* O2 interstitial in amorphous Ga-Zn oxide with a cation ratio of Ga:Zn = 1:1, sites beside voids, averaged: HISS (remark: a learned potential made the glass; not checked against measurements, and a related check on crystals missed) effective correlation energy U 0.06 eV
* theta-Al2O3 [C2/m], In migration by the interstitial mechanism, path: the lowest for long-range travel along one line, charge +1: r²SCAN (remark: a rival form or path lies close; not checked against measurements) lowest principal value of the saddle's elastic dipole less the ground state's orientation average (positive if it expands the crystal) -29.5 eV, middle principal value of the saddle's elastic dipole less the ground state's orientation average (positive if it expands the crystal) -5.7 eV, highest principal value of the saddle's elastic dipole less the ground state's orientation average (positive if it expands the crystal) 13.1 eV
* β-silicon nitride, pair made of P replacing Si and Mg replacing Si, charge +1, spin 1, about C1 symmetry, nucleus: Si with 4 N at 1.72 to 1.74 Å, 1.74 Å from the atom with the most spin: HSE06 (remark: the isotropic part lacks core polarization) principal ²⁹Si hyperfine value (smallest in size) 14.7 MHz, principal ²⁹Si hyperfine value (middle in size) 15.2 MHz, principal ²⁹Si hyperfine value (largest in size) 15.4 MHz
* amorphous In-Ga oxide (In:Ga = 1:2), O atom (bonded to 1 In and 2 Ga; 3.38 Å from the defect) at interstitial H (charge -1; as H on metal; nearest metals In at 1.8 Å, In at 1.9 Å, Ga at 2.6 Å, Ga at 3.0 Å and Ga at 3.1 Å): r²SCAN (remark: not checked against measurements; a learned potential made the glass; usually not the lowest form at this charge; includes a lasting rearrangement of the glass; without the cell's charged background, about 0.2 eV higher per unit of positive charge; with the core hole its sign may differ) initial-state O 1s binding-energy shift (relative to its element's mean in the defect-free film) 0.46 eV, initial-state O 1s binding-energy shift (relative to the same atom without the defect) -0.19 eV
* oxygen interstitial close to the amorphous Hf0.5Zr0.5O2/amorphous SiO2 interface, a-Hf0.5Zr0.5O2, 4.0 Å from interface 1, neighbours 3 Hf + 1 O at q = +2, 1 Hf + 1 Si at q = -2: HSE06 (remark: one site in one model; its depth differs with its charge; this method missed its lab check) isotropic O-17 hyperfine coupling of the atom with the most spin (charge state -1) -50.9 MHz
* the first intermediate in the aqueous cleavage of the Sc-O bond of ScF2(H2O)-OSc(OH)2(H2O) (a cluster model of Sc2O3) by H3PO4, 3 further explicit waters, etchant at 1 mol/L, a path on which the metal first binds the new group; at this point: with the bond whole and a new group other than water on the metal: ωB97M-V/SMD//B3LYP-D4 Sc-O Wiberg bond order (bond to the leaving group) 0.46, intrinsic atomic orbital charge on the central Sc 1.39 e, intrinsic atomic orbital charge on the leaving O -0.81 e
* gaseous VO(NH2)3, name: triamidooxovanadium: G0W0@ωB97X-D3(BJ)//ωB97X-D3(BJ) (remark: not checked against measurements) binding energy of occupied level 1 (counted from the highest, with levels of like energy grouped) 9.0 eV, binding energy of occupied level 2 (counted from the highest, with levels of like energy grouped) 10.3 eV, binding energy of occupied level 3 (counted from the highest, with levels of like energy grouped) 12.0 eV, binding energy of occupied level 4 (counted from the highest, with levels of like energy grouped) 12.5 eV, binding energy of occupied level 5 (counted from the highest, with levels of like energy grouped) 13.4 eV, binding energy of occupied level 6 (counted from the highest, with levels of like energy grouped) 13.6 eV
* unfunctionalized ZrN(100), ordered monolayer of the phosphonic acid C4H11O3P (R-PO(OH)2 → RPO3H* + ½ H2, R = butyl), areal density 3.18 nm⁻², 1-molecule supercell: rev-vdW-DF2 (remark: this kind of calculation missed its lab check) monolayer thickness (from the uncoated surface's top atom to the molecules', not counting H) 5.8 Å
* TaSi2 [P6222], free-standing 0.65 nm diameter [0001] nanowire, 15 atoms per repeat, as Ta5Si10: RPBE on rescaled r²SCAN geometries (remark: not checked against measurements; partly reconstructed from the ideal cut) excess energy over the bulk crystal (0 K) 0.957 eV/atom, excess energy per nominal surface area (0 K) 1.69 J/m²
* a-InGaO (In:Ga = 1:1), In atom (bonded to 6 O; 3.88 Å from the defect) at an O vacancy (charge 0; the missing O was bonded to 3 In and 1 Ga; nearest metals In at 1.6 Å, In at 2.0 Å, Ga at 2.4 Å, In at 2.4 Å and In at 3.7 Å): r²SCAN (remark: such values missed their lab check, which had only other elements; a learned potential made the glass) quadrupole coupling C_Q of ¹¹⁵In -78 MHz, field-gradient asymmetry η 0.54
* diamond (carbon), Pd on a lattice site, charge -1, spin 3/2, about Td symmetry, nucleus: C with 4 C at 1.52 to 1.55 Å, 3.93 Å from the atom with the most spin, mean of 12 alike: DD-PBE0 on HSE06 geometries isotropic ¹³C hyperfine coupling a 12.7 MHz, axial ¹³C hyperfine coupling b (A∥ = a + 2b) 1.19 MHz, net spin on the atom (in its Voronoi cell) 0.029 electrons
* the reaction NH* + O* → OH* + N* on Si/Ti-terminated C54-TiSi2(131) (axes a < b < c): harmonic transition-state theory on r²SCAN+rVV10//rev-vdW-DF2 (remark: the same calculation in rev-vdW-DF2 missed its lab check on barriers) log10 of the forward rate constant in s⁻¹ (200 °C, per site at unit coverages) -8.3, log10 of the forward rate constant in s⁻¹ (300 °C, per site at unit coverages) -4.5, log10 of the forward rate constant in s⁻¹ (400 °C, per site at unit coverages) -1.9, log10 of the backward rate constant in s⁻¹ (300 °C, per site at unit coverages) 2.6
* bare In0.5Ga0.5As(110), surface As atom (bonded to 2 In, and to O of the adsorbate; 0.2 Å above the adsorbate-free surface's top heavy atom) beside adsorbed atomic O, coverage 0.69 per nm²: r²SCAN+rVV10 (remark: the alloy is an ordered stand-in; a bond of the surface opens) shortest bond length As-In 2.60 Å, longest bond length As-In 2.70 Å, bond length As-O (to the adsorbate) 1.80 Å
* silicon carbodiimide nitride (Si2CN4) [Aea2, orthorhombic], Au replacing C: HSE06 lowest stable charge -3 e
* As on Al's site near the interface of Al2O3 on cation-terminated In0.5Ga0.5As(001), 1.5 Å into the amorphous Al2O3 from interface 1, the upper cation-terminated (001) face of In0.5Ga0.5As against Al2O3, at a site bonded to 4 O: r²SCAN (remark: one site in one model; one charge is only metastable; not converged with the cell's size; the same calculation in HSE06 missed its lab check) transition level above valence band of In0.5Ga0.5As (0/-1) 1.25 eV
* Si dangling bond back-bonded to three C atoms near the interface of SiO2 on the polar (0001) and (000-1) faces of 4H-SiC, 0.8 Å into the 4H-SiC from interface 1, the Si face, (0001), of 4H-SiC against SiO2, total charge -1, reaction: Si-H → bare Si + H in a nearby bond: HSE06 (remark: one path at one site in one model; this method missed its lab check) energy of the final state relative to the neutral passivated site alone and an electron at the conduction edge of 4H-SiC 3.74 eV